Relaxed structures from a DFT study of one He atom in amorphous MgSiO3

They can include metastable forms, forms that only their symmetry keeps from distorting, and reference structures, such as a clean host or a free molecule. Many lattices were held, and may come from another functional. Learned potentials proposed many of the starting structures, and made any amorphous part.

A cell of the film with one added He (1 He, 22 Mg, 66 O and 22 Si atoms), relaxed in r2SCAN+rVV10:
111
Lattice="10.9693 -0.3859 0.3161 -0.3975 10.651 0.1756 0.3223 0.1796 11.1944" pbc="T T T"
Mg 7.674 1.502 0.282
O 1.783 10.122 0.513
O 9.332 5.821 0.63
Mg 5.134 6.969 0.719
Mg 0.753 8.535 0.669
O 1.256 6.681 0.819
O 1.057 1.943 0.891
O 9.399 0.826 1.044
O 3.878 8.54 1.137
O 8.009 3.581 1.224
Si 1.653 3.473 1.353
O 6.739 8.521 1.41
Mg 4.441 2.031 1.532
O 6.344 1.516 1.76
O 10.21 8.656 2.021
Mg 8.602 9.662 2.001
Mg 1.76 0.318 2.151
O 3.048 3.388 2.164
Mg 10.469 5.36 2.303
O 0.562 4.115 2.367
O 4.75 6.483 2.661
O 3.569 0.693 2.753
Si 7.756 3.769 2.867
Mg 3.132 7.869 2.937
O 1.409 8.99 2.937
O 6.284 4.405 3.107
Si 6.868 0.992 3.185
Si -0.143 8.598 3.195
Mg 6.139 8.579 3.273
O 7.283 10.259 3.342
O 0.455 1.282 3.547
O 8.859 4.725 3.478
O 7.825 2.296 3.676
O 10.398 6.691 3.719
Mg 3.306 4.698 3.756
Si 5.742 5.824 3.787
O 4.382 9.105 3.897
Si 4.313 -0.023 3.993
Mg 0.696 3.148 4.086
O 2.344 6.387 4.103
O 6.912 6.909 4.105
O 5.675 0.872 4.278
O 9.862 9.212 4.378
Mg 8.73 6.391 4.668
Si 10.639 -0.037 4.905
O 2.451 3.405 4.953
O 4.843 5.351 5.039
O 3.388 -0.029 5.324
Si 1.656 6.793 5.495
O 0.782 8.099 5.474
O 9.262 0.393 5.644
Mg 8.423 2.115 5.584
O 10.118 3.082 5.61
O 0.646 5.498 6.023
O 0.295 10.611 5.974
O 8.879 7.729 6.346
Si 2.204 0.193 6.367
O 4.649 2.61 6.381
Si 3.059 3.012 6.409
Si 10.269 4.272 6.643
O 8.915 5.218 6.636
O 2.637 6.814 6.824
O 2.198 1.711 6.889
Mg 8.376 9.524 6.926
O 7.201 2.253 7.038
Mg 4.457 5.666 6.972
Mg 0.039 8.8 7.078
O 2.991 4.241 7.437
Si 5.777 2.859 7.53
Si 8.851 6.639 7.539
O 1.817 9.732 7.736
Mg 1.555 5.357 7.878
O 4.961 7.398 7.998
O 6.767 9.505 7.991
O 5.67 4.361 8.145
O 10.574 3.729 8.177
Mg 3.129 8.169 8.269
O 10.225 6.713 8.384
O 7.498 6.889 8.376
O 9.69 9.551 8.437
Si 6.318 8.036 8.562
Mg 7.276 0.775 8.652
O 5.538 1.768 8.798
O 8.726 1.945 9.428
O 2.959 1.688 9.469
Si 9.695 3.201 9.483
O 1.713 6.418 9.475
Mg 1.815 10.591 9.604
O 3.446 9.328 9.809
O 8.855 4.529 9.921
O 0.287 0.672 9.964
Si 4.406 1.863 10.029
O 0.303 8.867 10.003
Si 10.079 9.538 9.985
Mg 5.368 4.838 10.112
O 6.285 8.212 10.212
Mg 10.775 6.566 10.258
He 6.968 3.148 10.356
O 7.279 0.102 10.537
O 10.8 2.881 10.637
O 4.059 6.181 10.806
O 4.786 3.157 10.917
Si 2.453 6.03 10.901
O 8.831 9.122 10.92
O 4.776 0.674 11.149
Si 7.195 9.248 11.1
O 2.097 4.463 11.165
O 6.859 5.667 11.262
Si 3.645 9.839 11.335
Si 11.033 1.473 11.42
Si 8.363 5.114 11.39

A cell of the film with one added He (1 He, 22 Mg, 66 O and 22 Si atoms), relaxed in r2SCAN+rVV10:
111
Lattice="10.7561 0.1257 0.0137 0.1298 10.3832 -0.0015 0.0149 -0.0078 11.4835" pbc="T T T"
O 10.404 6.693 0.123
Si 7.709 3.881 0.167
O 7.129 5.358 0.187
O 2.888 7.709 0.239
Si 9.642 8.094 0.203
O 1.295 2.475 0.348
O 3.761 3.593 0.53
Mg 4.25 9.164 0.524
O 8.108 7.964 0.602
Mg 5.108 5.111 0.694
O 8.367 0.347 0.886
Mg 10.346 4.928 0.882
He 2.033 10.238 0.888
O 6.463 3.113 1.045
O 9.003 3.496 0.992
O 4.564 0.697 1.091
Si 2.249 3.514 1.138
O 1.542 4.981 1.205
O 10.469 8.971 1.333
Mg 6.952 9.416 1.276
O 5.488 8.067 1.748
Mg 2.171 6.73 1.895
Si 9.68 10.28 1.892
O 10.56 1.024 2.404
O 4.176 5.813 2.439
Si 4.856 0.946 2.65
Mg 9.598 2.688 2.692
O 2.222 3.051 2.72
Si 6.684 3.131 2.692
O 9.804 4.81 2.972
Si 4.793 7.281 2.956
O 5.167 2.575 3.07
O 7.011 4.725 3.105
O 6.24 10.441 3.066
O 3.415 8.243 3.229
O 7.818 2.247 3.338
O 8.859 9.693 3.295
O 3.471 0.58 3.431
Mg 1.405 1.298 3.515
Mg 3.77 4.054 3.634
Si 8.465 5.415 3.609
O 8.427 7.034 3.608
O 1.346 6.376 3.651
Mg 0.903 4.378 3.985
O 5.606 7.082 4.316
Si 8.881 8.428 4.348
Si 3.282 9.534 4.266
Mg 7.425 0.6 4.43
O 10.699 2.712 4.42
O 1.761 9.932 4.574
O 10.392 8.243 4.9
Si 0.812 6.972 5.039
O 2.407 3.969 5.124
O 8.305 4.981 5.212
O 4.875 4.164 5.336
Mg 6.188 5.495 5.315
O 4.366 9.446 5.437
O 7.896 8.934 5.544
O 10.779 5.74 5.636
Mg 5.939 8.362 5.818
O 8.693 1.616 5.864
Si 10.201 2.273 5.911
O 6.323 0.968 6.066
O 1.813 7.563 6.139
Si 3.557 3.832 6.255
Si 9.503 5.072 6.374
Mg 1.031 9.557 6.359
O 0.506 1.162 6.539
Mg 4.525 0.513 6.795
O 9.995 3.617 6.832
O 6.47 6.727 6.76
O 3.586 2.319 6.896
Si 7.479 1.533 7.042
O 3.3 4.887 7.467
O 7.021 2.996 7.618
O 8.901 5.941 7.554
O 2.798 10.168 7.61
Mg 1.924 1.64 7.717
Mg 8.378 9.165 7.737
O 10.341 9.268 7.675
Mg 2.355 6.584 7.77
Si 7.396 6.425 8.031
O 5.639 9.713 8.124
O 8.045 0.636 8.235
O 0.687 7.103 8.762
O 6.748 5.226 8.881
O 7.625 7.71 8.94
Si 6.578 3.632 9.043
O 3.423 7.882 9.044
Si 0.166 8.605 9.059
Si 2.923 9.473 9.059
Mg 3.313 3.973 9.233
O 1.816 2.693 9.292
O 5.111 3.336 9.625
O 1.43 9.468 9.657
Si 5.65 10.047 9.696
O 2.558 5.641 9.935
O 10.261 1.581 10.095
Mg 0.623 5.781 10.103
O 3.95 10.273 10.056
O 6.282 0.972 10.235
O 7.703 3.169 10.177
O 9.781 8.854 10.229
Mg 8.413 1.071 10.26
Si 0.533 2.618 10.346
Si 3.466 6.883 10.427
O 10.636 4.231 10.452
O 4.937 6.366 10.729
Mg 6.807 7.165 10.804
O 5.92 8.951 10.862
Mg 4.99 2.108 11.244

A cell of the film with one added He (1 He, 22 Mg, 66 O and 22 Si atoms), relaxed in r2SCAN+rVV10:
111
Lattice="10.7561 0.1257 0.0137 0.1298 10.3832 -0.0015 0.0149 -0.0078 11.4835" pbc="T T T"
O 10.391 6.683 0.12
Si 7.701 3.887 0.163
O 7.115 5.362 0.182
O 2.877 7.725 0.249
Si 9.64 8.091 0.199
O 1.293 2.466 0.363
O 3.752 3.599 0.507
Mg 4.253 9.168 0.523
O 8.108 7.962 0.609
Mg 5.1 5.112 0.693
O 8.376 0.348 0.868
Mg 10.349 4.921 0.884
O 6.456 3.116 1.044
O 8.992 3.502 0.992
O 4.536 0.708 1.087
Si 2.251 3.512 1.142
O 1.54 4.977 1.222
O 10.483 8.968 1.317
Mg 6.962 9.417 1.281
O 5.488 8.07 1.748
Mg 2.167 6.734 1.902
Si 9.693 10.279 1.869
O 10.57 1.019 2.391
O 4.177 5.81 2.438
Si 4.849 0.953 2.644
Mg 9.601 2.68 2.685
O 2.242 3.048 2.722
Si 6.688 3.128 2.691
O 6.11 0.068 3.05
O 9.811 4.801 2.976
Si 4.795 7.278 2.953
O 5.168 2.58 3.075
O 7.018 4.718 3.116
O 3.42 8.237 3.236
O 7.821 2.24 3.33
O 8.86 9.685 3.26
O 3.47 0.579 3.429
Mg 1.415 1.29 3.504
Mg 3.777 4.06 3.649
Si 8.475 5.405 3.619
O 8.428 7.024 3.613
O 1.347 6.377 3.658
Mg 0.907 4.374 3.982
O 5.614 7.072 4.309
Si 8.882 8.432 4.326
Si 3.29 9.533 4.267
Mg 7.427 0.591 4.426
O 10.71 2.697 4.412
O 1.769 9.924 4.577
O 10.387 8.246 4.888
Si 0.801 6.972 5.041
O 2.406 3.968 5.127
O 8.319 4.966 5.222
Mg 6.213 5.49 5.316
O 4.866 4.193 5.365
O 4.389 9.453 5.424
O 7.895 8.972 5.504
O 10.775 5.737 5.634
Mg 5.972 8.368 5.78
O 8.699 1.619 5.857
Si 10.213 2.259 5.904
O 6.328 0.977 6.064
O 1.779 7.563 6.157
Si 3.544 3.827 6.269
Si 9.516 5.053 6.386
Mg 1.019 9.546 6.356
O 0.512 1.146 6.537
He 4.173 7.16 6.648
O 6.582 6.751 6.72
Mg 4.535 0.507 6.794
O 10.024 3.6 6.829
O 3.588 2.306 6.885
Si 7.486 1.544 7.037
O 3.253 4.86 7.492
O 7.029 3.008 7.609
O 8.934 5.889 7.599
O 2.811 10.16 7.604
Mg 1.93 1.632 7.715
O 10.316 9.263 7.669
Mg 2.319 6.569 7.788
Mg 8.347 9.176 7.751
Si 7.432 6.418 8.032
O 5.664 9.707 8.127
O 8.047 0.652 8.236
O 0.668 7.106 8.768
O 6.715 5.237 8.856
Si 6.57 3.64 9.031
O 7.643 7.697 8.953
O 3.403 7.879 9.054
Si 0.149 8.61 9.054
Si 2.915 9.472 9.057
O 1.822 2.666 9.306
Mg 3.298 3.971 9.267
O 5.106 3.333 9.614
O 1.416 9.479 9.639
Si 5.652 10.048 9.697
O 2.538 5.647 9.952
O 10.257 1.573 10.106
Mg 0.6 5.777 10.097
O 3.951 10.266 10.05
O 6.278 0.977 10.237
O 7.697 3.185 10.169
O 9.772 8.857 10.23
Mg 8.409 1.076 10.262
Si 0.537 2.602 10.356
Si 3.448 6.89 10.438
O 10.646 4.218 10.458
O 4.921 6.374 10.736
Mg 6.801 7.168 10.807
O 5.925 8.957 10.866
Mg 4.984 2.111 11.237

A cell of the film with one added He (1 He, 22 Mg, 66 O and 22 Si atoms), relaxed in r2SCAN+rVV10:
111
Lattice="10.7561 0.1257 0.0137 0.1298 10.3832 -0.0015 0.0149 -0.0078 11.4835" pbc="T T T"
O 10.397 6.687 0.132
Si 7.709 3.883 0.161
O 7.124 5.358 0.181
O 2.881 7.718 0.248
Si 9.641 8.092 0.206
O 1.297 2.471 0.359
O 3.759 3.598 0.528
Mg 4.25 9.171 0.512
O 8.107 7.963 0.606
Mg 5.109 5.109 0.693
O 8.376 0.351 0.874
Mg 10.351 4.924 0.892
O 6.463 3.108 1.037
O 8.998 3.499 0.994
O 4.529 0.703 1.093
Si 2.252 3.511 1.148
O 1.546 4.979 1.231
O 10.476 8.972 1.328
Mg 6.959 9.422 1.265
O 5.488 8.075 1.718
Mg 2.185 6.73 1.917
Si 9.688 10.283 1.881
O 10.568 1.022 2.402
O 4.196 5.814 2.447
Si 4.851 0.946 2.648
Mg 9.606 2.686 2.691
O 2.236 3.04 2.727
Si 6.692 3.126 2.682
Si 4.827 7.285 2.939
O 9.816 4.802 2.974
O 6.241 10.443 3.048
O 5.173 2.573 3.067
O 7.021 4.718 3.094
O 3.444 8.232 3.244
O 7.824 2.241 3.331
O 8.855 9.695 3.277
O 3.481 0.578 3.451
Mg 1.411 1.29 3.518
Mg 3.782 4.038 3.642
Si 8.473 5.412 3.6
O 8.451 7.03 3.588
O 1.36 6.387 3.68
Mg 0.911 4.381 3.996
O 5.698 7.095 4.264
Si 8.879 8.43 4.328
Si 3.292 9.525 4.274
Mg 7.426 0.596 4.422
O 10.705 2.709 4.422
O 1.77 9.919 4.579
O 10.385 8.256 4.888
O 2.417 3.96 5.13
Si 0.793 6.984 5.055
O 8.302 4.982 5.204
O 4.885 4.158 5.348
Mg 6.203 5.489 5.297
He 3.66 6.45 5.396
O 4.372 9.424 5.448
O 7.897 8.94 5.526
O 10.766 5.742 5.634
Mg 5.963 8.36 5.788
O 8.693 1.617 5.861
Si 10.201 2.272 5.911
O 6.324 0.964 6.059
O 1.75 7.582 6.188
Si 3.564 3.822 6.265
Si 9.492 5.071 6.373
Mg 1.021 9.56 6.367
O 0.507 1.164 6.543
O 6.456 6.725 6.749
Mg 4.529 0.503 6.796
O 9.99 3.618 6.831
O 3.593 2.309 6.902
Si 7.476 1.534 7.038
O 3.287 4.876 7.477
O 7.014 2.995 7.613
O 8.884 5.937 7.551
O 2.799 10.167 7.611
Mg 1.928 1.639 7.722
Mg 8.365 9.169 7.743
O 10.327 9.271 7.681
Mg 2.333 6.577 7.791
Si 7.378 6.425 8.024
O 5.647 9.723 8.127
O 8.041 0.642 8.235
O 0.669 7.101 8.775
O 6.729 5.227 8.874
O 7.612 7.708 8.934
Si 6.572 3.631 9.038
O 3.414 7.881 9.05
Si 0.154 8.606 9.062
Si 2.917 9.473 9.06
Mg 3.309 3.975 9.247
O 1.821 2.686 9.302
O 5.107 3.335 9.627
O 1.423 9.469 9.654
Si 5.651 10.055 9.696
O 2.549 5.645 9.945
O 10.262 1.58 10.1
Mg 0.613 5.781 10.112
O 3.948 10.27 10.056
O 6.278 0.981 10.242
O 7.705 3.176 10.168
O 9.772 8.853 10.233
Mg 8.414 1.075 10.259
Si 0.538 2.612 10.355
Si 3.457 6.888 10.435
O 10.644 4.226 10.464
O 4.928 6.371 10.735
Mg 6.802 7.169 10.806
O 5.926 8.96 10.858
Mg 4.982 2.111 11.246

A cell of the film with one added He (1 He, 22 Mg, 66 O and 22 Si atoms), relaxed in r2SCAN+rVV10:
111
Lattice="10.7561 0.1257 0.0137 0.1298 10.3832 -0.0015 0.0149 -0.0078 11.4835" pbc="T T T"
Si 7.691 3.883 0.176
O 7.125 5.363 0.195
O 2.853 7.736 0.223
Si 9.723 8.081 0.242
O 10.653 6.745 0.267
O 1.326 2.485 0.391
O 3.76 3.622 0.504
O 8.201 7.868 0.633
Mg 4.285 9.123 0.568
Mg 5.1 5.147 0.727
O 8.385 0.267 0.893
Mg 10.341 4.908 0.909
O 8.983 3.497 1.001
O 4.519 0.698 1.109
O 6.458 3.109 1.056
Si 2.289 3.502 1.196
Mg 7.004 9.321 1.335
O 1.514 4.925 1.379
O 10.543 8.972 1.373
Mg 1.617 6.915 1.637
O 5.526 7.982 1.74
Si 9.705 10.276 1.916
O 10.573 1.022 2.43
O 4.317 5.705 2.502
Si 4.863 0.932 2.662
Mg 9.61 2.694 2.678
O 2.334 2.977 2.748
Si 6.704 3.124 2.701
O 9.804 4.853 2.938
Si 4.8 7.218 2.962
O 6.253 10.414 3.049
O 5.201 2.552 3.096
O 7.039 4.709 3.13
O 3.483 8.238 3.231
O 7.84 2.224 3.325
O 8.866 9.678 3.298
O 3.511 0.57 3.491
Mg 1.441 1.284 3.545
Mg 3.839 4.058 3.645
Si 8.48 5.42 3.625
O 1.241 6.518 3.562
O 8.438 7.041 3.66
Mg 0.966 4.46 3.856
O 5.627 7.079 4.333
Si 3.317 9.499 4.277
Mg 7.414 0.601 4.437
O 10.711 2.803 4.351
Si 8.87 8.444 4.386
O 1.776 9.866 4.526
Si 0.796 7.022 5.011
O 10.37 8.301 4.976
O 2.427 4.096 5.094
O 8.343 4.961 5.222
Mg 6.21 5.488 5.317
O 4.897 4.159 5.384
O 4.37 9.434 5.484
O 10.789 5.782 5.611
O 7.873 8.978 5.556
Si 10.239 2.313 5.828
Mg 5.937 8.342 5.819
O 8.727 1.653 5.857
O 6.349 1 6.091
O 1.828 7.572 6.106
O 0.588 1.176 6.334
Si 3.542 3.858 6.251
Mg 0.998 9.544 6.299
Si 9.55 5.072 6.371
Mg 4.541 0.524 6.808
O 10.083 3.621 6.813
O 6.526 6.724 6.757
O 3.544 2.327 6.853
Si 7.519 1.574 7.047
O 3.27 4.868 7.502
O 7.055 3.033 7.622
O 8.928 5.888 7.582
O 2.798 10.183 7.636
Mg 1.9 1.648 7.673
Mg 2.366 6.584 7.715
Mg 8.337 9.196 7.75
O 10.327 9.243 7.676
Si 7.43 6.414 8.039
O 8.092 0.683 8.249
O 5.686 9.717 8.153
He 0.235 0.785 8.482
O 0.688 7.042 8.709
O 6.735 5.245 8.901
O 7.66 7.7 8.948
Si 6.561 3.647 9.041
O 3.417 7.847 9.024
Si 0.175 8.539 9.031
Si 2.926 9.446 9.063
O 1.733 2.66 9.299
Mg 3.269 3.944 9.27
O 5.091 3.323 9.599
O 1.43 9.395 9.656
Si 5.663 10.038 9.729
O 2.55 5.615 10.008
Mg 0.629 5.767 10.084
O 3.963 10.21 10.078
O 7.678 3.181 10.184
O 9.828 8.75 10.24
O 6.265 0.986 10.255
Mg 8.348 1.102 10.318
O 10.175 1.622 10.354
Si 0.509 2.621 10.432
Si 3.456 6.88 10.436
O 10.635 4.254 10.511
O 4.935 6.399 10.747
Mg 6.825 7.156 10.812
O 5.988 8.962 10.903
Mg 4.982 2.12 11.268

A cell of the film with one added He (1 He, 22 Mg, 66 O and 22 Si atoms), relaxed in r2SCAN+rVV10:
111
Lattice="10.7561 0.1257 0.0137 0.1298 10.3832 -0.0015 0.0149 -0.0078 11.4835" pbc="T T T"
Si 7.689 3.873 0.141
O 7.126 5.356 0.16
O 10.592 6.739 0.223
O 2.832 7.733 0.19
Si 9.687 8.089 0.218
O 1.268 2.496 0.316
O 3.74 3.603 0.467
Mg 4.254 9.14 0.527
O 8.16 7.89 0.598
Mg 5.084 5.134 0.694
Mg 10.328 4.885 0.844
O 8.393 0.281 0.851
He 2.038 10.258 0.864
O 6.447 3.11 1.018
O 8.985 3.467 0.957
O 4.538 0.698 1.067
Si 2.249 3.507 1.121
O 1.505 4.949 1.252
Mg 6.966 9.356 1.273
O 10.513 8.954 1.371
Mg 1.606 6.907 1.612
O 5.479 8.021 1.716
Si 9.689 10.275 1.896
O 10.562 1.026 2.391
O 4.289 5.723 2.461
Si 4.852 0.937 2.623
Mg 9.598 2.692 2.674
O 2.262 3.01 2.688
Si 6.682 3.13 2.666
O 9.791 4.818 2.919
Si 4.763 7.239 2.93
O 6.241 10.426 3.024
O 5.175 2.562 3.052
O 7.023 4.718 3.08
O 3.432 8.245 3.219
O 7.818 2.236 3.297
O 8.852 9.693 3.28
O 3.482 0.575 3.426
Mg 1.425 1.3 3.499
O 1.23 6.49 3.535
Mg 3.8 4.069 3.593
Si 8.464 5.419 3.584
O 8.439 7.042 3.605
Mg 0.925 4.434 3.88
O 5.602 7.095 4.295
Si 8.859 8.442 4.35
Si 3.289 9.522 4.251
Mg 7.401 0.61 4.405
O 10.715 2.742 4.381
O 1.762 9.928 4.545
O 10.361 8.295 4.935
Si 0.784 7.015 4.98
O 2.413 4.07 5.061
O 8.312 4.978 5.183
O 4.883 4.158 5.323
Mg 6.179 5.504 5.28
O 4.357 9.455 5.441
O 7.864 8.96 5.528
O 10.774 5.768 5.573
O 8.692 1.65 5.826
Mg 5.917 8.356 5.788
Si 10.207 2.297 5.867
O 6.317 1.001 6.044
O 1.808 7.57 6.08
Si 3.54 3.86 6.21
Si 9.517 5.087 6.333
Mg 0.998 9.564 6.318
O 0.497 1.167 6.495
O 6.483 6.731 6.733
Mg 4.52 0.532 6.775
O 3.538 2.336 6.83
O 10.023 3.638 6.798
Si 7.481 1.567 7.008
O 3.288 4.898 7.441
O 8.914 5.945 7.524
O 7.033 3.032 7.583
O 2.798 10.187 7.6
Mg 1.904 1.649 7.687
Mg 2.354 6.602 7.708
Mg 8.347 9.193 7.702
O 10.322 9.288 7.672
Si 7.41 6.435 8.002
O 5.65 9.727 8.117
O 8.041 0.667 8.203
O 0.69 7.108 8.722
O 6.754 5.248 8.869
O 7.642 7.719 8.914
Si 6.572 3.652 9.008
O 3.412 7.879 9.01
Si 0.17 8.609 9.035
Si 2.926 9.477 9.039
Mg 3.304 3.982 9.206
O 1.787 2.72 9.255
O 5.104 3.335 9.574
O 1.43 9.473 9.637
Si 5.657 10.048 9.692
O 2.543 5.637 9.93
O 3.958 10.254 10.049
O 10.242 1.599 10.066
O 7.689 3.175 10.146
Mg 0.618 5.784 10.055
O 6.28 0.981 10.226
Mg 8.392 1.098 10.226
O 9.816 8.807 10.24
Si 0.513 2.636 10.315
O 10.603 4.255 10.423
Si 3.445 6.89 10.403
O 4.919 6.389 10.717
Mg 6.807 7.155 10.776
O 5.952 8.956 10.859
Mg 4.976 2.115 11.22

A cell of the film with one added He (1 He, 22 Mg, 66 O and 22 Si atoms), relaxed in r2SCAN+rVV10:
111
Lattice="11.0697 0.0498 -0.2402 0.0498 10.888 -0.0206 -0.242 -0.0206 10.9613" pbc="T T T"
O 9.853 8.635 -0.178
Mg 5.984 3.371 -0.097
O 4.428 4.721 0.045
O 6.878 1.642 0.141
O 4.885 10.725 0.2
Si 3.219 3.764 0.416
O 9.727 0.376 0.524
Si 8.936 9.893 0.495
O 1.799 0.056 0.715
Mg 8.643 2.13 0.787
Si 7.31 5.526 0.898
O 4 2.56 1.188
Mg 9.989 4.93 1.199
O 8.608 6.4 1.345
Mg 2.377 8.716 1.306
O 7.422 4.001 1.449
O 2.069 4.384 1.379
O 6.088 6.446 1.488
Mg 3.606 0.664 1.556
O 0.27 6.272 1.687
Mg 0.229 0.078 1.869
Mg 10.068 7.755 1.853
O 8.757 9.268 1.96
O 2.853 6.835 2.118
Mg 7.212 8.058 2.214
Si 1.675 5.716 2.26
O 0.589 8.99 2.384
O 3.402 9.877 2.5
O 8.235 1.457 2.621
O 5.762 0.075 2.804
O 10.15 3.792 2.784
Mg 4.702 6.601 2.937
O 5.463 8.402 2.906
Mg 4.421 2.967 3.228
Si 4.772 9.762 3.342
Si 6.889 1.079 3.418
Mg 8.085 3.403 3.392
O 3.042 1.602 3.535
O 6.201 2.483 3.745
O 0.803 0.137 3.807
O 1.308 5.114 3.752
O 4.616 4.778 3.854
O 8.224 7.852 3.91
Si 0.823 9.33 3.977
Si 0.127 4.035 4.227
O 8.128 5.131 4.239
Si 1.808 1.311 4.5
O 0.91 2.652 4.695
O 6.064 6.631 4.737
Si 7.696 6.576 4.688
O 2.052 8.647 4.743
O 10.651 8.87 4.661
O 7.408 0.318 4.859
O 4.599 9.979 4.923
Mg 8.788 9.494 4.979
O 8.636 2.655 5.327
Si 5.219 5.302 5.277
O 10.59 4.639 5.389
O 3.933 6.084 5.932
O 2.075 0.669 5.992
Si 8.353 1.241 5.969
Mg 8.656 4.444 6.067
Mg 0.872 7.69 6.081
Mg 3.058 9.672 6.089
O 9.612 0.249 6.202
O 6.109 4.504 6.333
O 8.283 6.669 6.268
Mg 5.857 10.403 6.289
O 7.347 9.116 6.43
O 4.772 1.252 6.96
Mg 0.814 4.221 6.986
O 1.522 6.133 7.01
Mg 0.363 0.338 7.193
O 2.849 3.976 7.231
Si 3.032 5.579 7.171
Si 7.551 7.77 7.248
O 7.362 1.322 7.277
O 1.448 9.162 7.351
Mg 2.978 1.946 7.455
O 4.305 9.027 7.527
O 6.18 7.031 7.746
O 0.929 2.27 7.81
Si 5.926 1.616 8.032
O 8.467 4.426 8.078
Mg 6.499 4.744 8.257
Si 4.773 7.686 8.303
O 3.827 6.322 8.436
O 8.437 8.024 8.555
O 5.785 2.987 8.854
O -0.033 7.74 8.937
Si 1.081 8.911 8.916
O 5.783 0.272 9.008
O -0.078 4.204 8.99
O 2.574 0.597 9.184
O 0.295 10.357 9.235
Si 0.86 2.908 9.309
Si 9.451 4.537 9.332
Si 9.65 7.612 9.5
Mg 3.908 9.915 9.51
O 4.936 8.134 9.837
O 9.57 6.063 9.918
O 2.268 3.363 9.951
Si 1.264 0.442 10.138
O 2.202 8.768 10.067
He 1.638 6.062 10.164
O 0.313 1.78 10.306
O 6.635 5.348 10.267
Si 6.045 0.214 10.64
O 9.273 3.648 10.668
Mg 4.873 6.416 10.694
O 7.236 9.936 10.78

A cell of the film with one added He (1 He, 22 Mg, 66 O and 22 Si atoms), relaxed in r2SCAN+rVV10:
111
Lattice="11.0697 0.0498 -0.2402 0.0498 10.888 -0.0206 -0.242 -0.0206 10.9613" pbc="T T T"
O 9.84 8.636 -0.168
Mg 5.985 3.372 -0.095
O 7.46 9.947 -0.125
O 4.43 4.721 0.04
O 6.88 1.644 0.145
O 4.876 10.738 0.189
Si 3.218 3.767 0.407
O 9.726 0.375 0.533
Si 8.933 9.893 0.52
O 1.803 0.058 0.712
Mg 8.645 2.131 0.787
Si 7.307 5.531 0.897
O 3.993 2.566 1.188
Mg 9.988 4.935 1.193
O 8.606 6.406 1.348
Mg 2.381 8.713 1.304
O 7.421 4.006 1.448
O 2.061 4.394 1.356
O 6.085 6.451 1.487
Mg 3.607 0.667 1.556
O 0.271 6.278 1.68
Mg 0.235 0.076 1.867
Mg 10.073 7.756 1.864
O 8.775 9.272 1.988
O 2.857 6.834 2.115
Mg 7.215 8.063 2.214
Si 1.676 5.719 2.25
O 0.598 8.988 2.383
O 3.404 9.876 2.498
O 8.231 1.462 2.617
O 5.757 0.078 2.798
O 10.149 3.798 2.778
Mg 4.704 6.603 2.94
O 5.467 8.405 2.911
Mg 4.417 2.97 3.228
Si 4.773 9.764 3.343
Si 6.886 1.082 3.412
Mg 8.085 3.406 3.387
O 3.041 1.602 3.535
O 6.198 2.484 3.744
O 1.311 5.111 3.741
O 0.803 0.137 3.805
O 4.607 4.78 3.858
O 8.218 7.85 3.915
Si 0.827 9.33 3.975
Si 0.127 4.036 4.221
O 8.123 5.13 4.24
Si 1.806 1.312 4.5
O 0.907 2.653 4.691
O 6.058 6.629 4.742
Si 7.69 6.574 4.691
O 2.056 8.651 4.745
O 10.653 8.866 4.655
O 7.411 0.316 4.848
O 4.601 9.985 4.924
Mg 8.789 9.494 4.969
O 8.644 2.658 5.311
Si 5.211 5.302 5.282
O 10.593 4.645 5.383
O 3.928 6.09 5.937
O 2.072 0.671 5.992
Si 8.353 1.245 5.953
Mg 8.659 4.443 6.064
Mg 0.875 7.689 6.078
Mg 3.06 9.677 6.092
O 9.612 0.255 6.193
O 6.095 4.498 6.338
O 8.281 6.664 6.27
Mg 5.861 10.403 6.291
O 7.355 9.118 6.435
O 4.764 1.24 6.976
Mg 0.813 4.225 6.985
O 1.519 6.136 7.015
Mg 0.364 0.339 7.192
O 7.349 1.343 7.247
O 2.849 3.98 7.231
Si 3.029 5.583 7.177
Si 7.554 7.769 7.25
O 1.448 9.152 7.355
Mg 2.978 1.951 7.458
O 4.307 9.03 7.528
O 6.179 7.032 7.743
O 0.926 2.274 7.806
Si 5.928 1.614 8.034
O 8.469 4.425 8.076
Mg 6.5 4.741 8.257
Si 4.774 7.688 8.303
O 3.822 6.329 8.442
O 8.441 8.013 8.558
He 8.797 10.768 8.812
O 5.785 2.984 8.857
Si 1.086 8.902 8.922
O 5.82 0.266 9.009
O -0.074 4.212 8.994
O -0.027 7.731 8.964
O 2.577 0.599 9.178
O 0.306 10.352 9.237
Si 0.86 2.91 9.306
Si 9.452 4.536 9.332
Si 9.649 7.608 9.514
Mg 3.909 9.914 9.507
O 4.943 8.138 9.836
O 2.27 3.366 9.941
O 9.564 6.059 9.928
Si 1.27 0.443 10.136
O 2.21 8.759 10.07
O 0.315 1.78 10.302
O 6.634 5.352 10.266
Si 6.046 0.214 10.648
O 9.275 3.643 10.666
Mg 4.867 6.42 10.694
